HSE06+D3(BJ) predicts that an O dangling bond (backed by two Al) with added H near the interface of amorphous Al2O3 on monolayer MoS2 (1.2 Å into the amorphous Al2O3 from interface 1) (remark: one site in one model; a lower structure may be missing; not checked against measurements) has a binding energy (positive if bound) relative to interstitial H 6.5 Å into the amorphous Al2O3 (Fermi level at mid-gap of monolayer MoS2) of 1.62 eV and a binding energy (positive if bound) relative to interstitial H 6.5 Å into the amorphous Al2O3 (Fermi level at the CBM of monolayer MoS2) of 1.62 eV.